[optB88-vdW//rev-vdW-DF2] fragmentation Ta(CH₃O)₄(a) → Ta(CH₃O)₃(a) + CH₃O(a) on (101̄1)-oriented ε-TaN with nitrogen termination (remark: this method puts whole depositions too far uphill): reaction energy (each species adsorbed separately) = -0.23 eV
[PBE0-D3(BJ) on r2SCAN+rVV10 geometries] glassy GeO₂, reaction Ge-O + NH3 → Ge-NH2 + H-O of one molecule with one Ge-O bond, avg. over 3 typical bond sites (remark: the same calculation in r2SCAN+rVV10 missed its lab check on reaction energies; a learned potential made the glass; at some sites the attacked bond doesn't fully break; at some sites it includes a lasting rearrangement of the glass): reaction energy (from the free gas and the empty glass, negative if favourable) = 0.28 eV